When aqueous [Ru(H2PO4)(H2O)5]²⁺ (octahedral, doublet, ligand bound by 1 phosphoryl O, protonated at phosphoryl O ×2; ligand, in any protonation state: phosphate) is calculated with B3LYP-D4/C-PCM with no outer waters, the bond length from Ru to the ligand's phosphoryl O is 2.002 Å, the distance from Ru to the nearest coordinated water oxygen is 2.039 Å and the longest Ru–OH2 bond length is 2.088 Å.